First-principles data

crystal & space group & theory & bulk modulus B [GPa] \\
\hline
Cd6SSe2Te3 & Pmm2, no. 25 & PET-OMAD-S (machine-learned potential) & 46 \\
MoV8Nb & C2/m, no. 12 & MACE-MPA-0 (machine-learned potential) & 185 \\